Computed values

DFT-r2SCAN gives TbErW2N6 [C2/c] an electron DOS mass m_de of 2.7 m₀, a N_c at room temperature of 1.1e+20 per cm³, an energy separation to the next conduction band of 0.00 eV, a hole effective mass m_p* of 0.97 m₀, a hole density-of-states effective mass of 1.2 m₀ and an effective DOS N_v (T = 300 K) of 3.4e+19 per cm³. r2SCAN+rVV10 shifted to the HSE06 gap predicts that RbK4CuO2Se [P4/mmm] has a n_∞ of 1.75, a clamped-ion dielectric permittivity ε(∞) of 3.07, a RI at 589 nm of 1.82, a birefringence Δn at long wavelengths of 0.031, a Δn(589 nm) of 0.039 and a photon energy at which the direct absorption coefficient reaches 1 μm⁻¹ of 3.02 eV. r2SCAN+rVV10 predicts that ordered Sr0.5Ca0.5Bi3 [P4/mmm] has a second-order elastic constant C11 of 56.0 GPa, a second-order elastic constant C12 of 47.4 GPa, a second-order elastic constant C13 of 45.4 GPa, a second-order elastic constant C33 of 57.8 GPa, a second-order elastic constant C44 of 19.0 GPa and a second-order elastic constant C66 of 18.7 GPa. DFT-r2SCAN predicts that Li3AsO4 [Pmn21] has a linear pressure coefficient of E_g of 51.4 meV/GPa, a calculated derivative of the band gap with respect to ln V of -3.66 eV, a calculated rate of change of the minimum vertical gap with the natural logarithm of volume of -3.91 eV and a bulk modulus of elasticity of 71.2 GPa. DFT-r2SCAN predicts that Au8In3Ge2 [C2/m] has an interband imaginary permittivity ε″ at 0.5 eV of 130, an interband imaginary permittivity ε″ at 0.75 eV of 84, an interband imaginary permittivity ε″ at 1 eV of 57, an interband imaginary permittivity ε″ at 1.25 eV of 43, an interband imaginary permittivity ε″ at 1.5 eV of 33 and an interband imaginary permittivity ε″ at 2 eV of 20. DFT-r2SCAN gives calcium metaborate [P63] an average volume of calcium atoms by Bader partitioning of 11.5 Å^3, an average volume of boron atoms by Bader partitioning of 1.2 Å^3 and an average volume of oxygen atoms by Bader partitioning of 12.2 Å^3. DFT-r2SCAN predicts that HfCrMn [Pm] has a number of 5d electrons per hafnium atom in filled states of 3.1, a centre of gravity of the occupied Hf 5d states with respect to the Fermi energy of -1.86 eV, a number of 3d electrons per chromium atom in filled states of 5.1, a centre of gravity of the occupied Cr 3d states with respect to the Fermi energy of -1.92 eV, a number of 3d electrons per manganese atom in filled states of 5.7 and a centre of gravity of the occupied Mn 3d states with respect to the Fermi energy of -2.67 eV. r2SCAN+rVV10 gives KTbGeS4 [P21] an energy separation between the two highest valence bands of 0.07 eV. DFT-HSE06 gives RbInP2S7 [C2] a calculated band gap of 3.18 eV. r2SCAN+U+rVV10 gives MnGa2Br2Cl6 [C2/m] an electron DOS mass m_de of 0.59 m₀, a N_c at room temperature of 1.1e+19 per cm³, an energy offset of the next same-spin conduction band of 0.37 eV, a hole effective mass m_p* of 7.1 m₀, a hole density-of-states effective mass of 8.8 m₀ and an effective DOS N_v (T = 300 K) of 6.6e+20 per cm³. DFT-r2SCAN gives ScNi3P2 [C2/m] an average interband contribution to Im(ε) in the 800–2500 nm range of 34. r2SCAN+U gives EuCoO3 perovskite a closest Co–O contact distance of 1.93 Å and a closest Eu–O contact distance of 2.31 Å. DFT-HSE06 predicts that Cu2PdF8 [P21/c] has a calculated smallest direct gap of 2.84 eV. DFT-r2SCAN predicts that SrLaMg2Co [P4/mmm] has a ρλ along the worst axis of 36.8 ×10⁻¹⁶ Ω m². DFT-r2SCAN predicts that the 57Fe Mössbauer spectrum of Na4ZnFeO6 [C2] has a Fe isomer shift relative to α-Fe of -0.23 mm/s, a nuclear quadrupole splitting of Fe of 0.33 mm/s, a Fe-site V_zz of 1.74 ×10²¹ V/m², a η_Q(Fe) of 0.89 and a local spin moment inside the Fe sphere of 2.39 μ_B. DFT-r2SCAN gives Sr3Cu4Si4 [Immm] a perceptual lightness L* of 74, a CIELAB a* of -3, a yellowness (b*) of 11 and a C* value in CIELAB color space of 11.